Computed values

crystal; case; theory; remark; result
rearranged form of amorphous HfO2 with F, then modified (added HF: 1.7 per nm²); recoil ejection of H2O from the surface, outward momentum normal to the surface imparted to the entire H2O moiety, attached via 1 O–Hf bond with its O lying 0.58 Å beneath the topmost atom, 1.19 nm² simulation cell, 0 K; HSE06 on r2SCAN geometries; "not checked against measurements; a learned potential made the glass"; single-point removal energy of neutral H2O with no geometry optimization 1.63 eV
OH-terminated a-InGaZnO4, reconstructed, then dosed with HCl at 3.4 nm⁻²; recoil ejection of Cl from the surface, PKA: outermost Cl with 1 Cl–Zn bond to the surface, direction: outward normal, cell: 1.16 nm², temperature: 0 K; HSE06 on r2SCAN geometries; "not checked against measurements; a learned potential made the glass"; unrelaxed removal energy of neutral Cl (all atoms fixed) 4.60 eV
Si0.5Ge0.5(100)-(2×1), with one H on each dimer atom, then modified (added HCl: 3.3 per nm²); recoil ejection of Cl from the surface, kick along the outward normal to the Cl atom, which has 1 Cl-Si bond to the surface and is outermost, 1.22 nm² cell at 0 K; PBEsol on r2SCAN geometries; not checked against measurements; unrelaxed removal energy of neutral Cl (all atoms fixed) 4.69 eV
HF-modified H:Si(100)-(2×1) (2.5 added HF/nm², originally one H per dimer atom); recoil ejection of F from the surface, PKA: outermost F with 1 F–Si bond to the surface, direction: outward normal, cell: 1.18 nm², temperature: 0 K; PBEsol on r2SCAN geometries; the same calculation in r2SCAN missed its lab check on differences between elements' cohesive energies; unrelaxed removal energy of neutral F (all atoms fixed) 6.94 eV
bare bixbyite In2O3(111); recoil ejection of O from the surface, O knocked outward at 0° to the surface normal, no atom higher, 3 O-In bonds to the substrate, 1.78 nm² supercell at 0 K; HSE06 on r2SCAN geometries; "not checked against measurements; not converged with the k-mesh"; unrelaxed removal energy of neutral O (all atoms fixed) 5.80 eV
Cl- and NH-bearing β-Si3N4(0001) (6.0 and 6.0 per nm² respectively); recoil ejection of N from the surface, N bonded to 3 Si atoms of the slab and 1.73 Å lower than the highest atom, initial velocity along the outward normal, 1.50 nm² supercell, T = 0 K; PBEsol on r2SCAN geometries; not checked against measurements; unrelaxed removal energy of neutral N (all atoms fixed) 11.16 eV
(100) germanium substrate, originally bare with buckled dimers in a p(2×2) pattern, that has taken up 6.3 × 10¹⁴ HCl/cm²; recoil ejection of Cl from the surface, PKA: outermost Cl with 1 Cl–Ge bond to the surface, direction: outward normal, cell: 1.28 nm², temperature: 0 K; r²SCAN; this method missed its lab check on differences between elements' cohesive energies; unrelaxed removal energy of neutral Cl (all atoms fixed) 3.79 eV
AlN(0001) carrying 3 F per 4 outermost Al; recoil ejection of AlF from the surface, kick along the outward normal to the entire AlF group with the ligands it shares with neighbours, 3 Al–N and 1 F–Al surface bonds, Al 1.81 Å beneath the top atom, cell area 1.00 nm², 0 K; r2SCAN+rVV10 on r2SCAN geometries; not checked against measurements; single-point removal energy of neutral AlF with no geometry optimization 10.35 eV